With DFT (LDA), we obtain for In₅Sr (F-43m) a volume of 26.5 Å³ per atom.

With DFT-PBEsol, we obtain for CdPb5Se6 (C2/m) a volume of 27.4 Å³ per atom.

Calculations on MoCoRh5Ge (Pmmm) with hybrid DFT (HSE06) yield a volume of 13.3 Å³ per atom.

With r²SCAN+rVV10, we obtain for S₂Se₂SnTi (P3m1) (under 6 GPa) a volume of 20.3 Å³ per atom.